crystal & system & method & remark & result \\
\hline
CHC adsorbed on Ru/Si-terminated CsCl-type RuSi(110) & 0.97 nm² cell & rev-vdW-DF2 & lies above a mixture of thinner and denser layers in rev-vdW-DF2 & work function for an areal density of 8.2 adsorbates per nm² 4.01 eV; adsorbate Bader charge, averaged over the adlayer, at 8.2 adsorbates/nm² -0.94 e \\
NH* on Mo(321) & 1.11 nm² cell & rev-vdW-DF2 & - & work function for an areal density of 7.2 adsorbates per nm² 3.17 eV; adsorbate Bader charge, averaged over the adlayer, at 7.2 adsorbates/nm² -0.95 e; work function for an areal density of 9.0 adsorbates per nm² 3.04 eV; adsorbate Bader charge, averaged over the adlayer, at 9.0 adsorbates/nm² -0.94 e; work function for an areal density of 10.8 adsorbates per nm² 2.74 eV; adsorbate Bader charge, averaged over the adlayer, at 10.8 adsorbates/nm² -0.93 e \\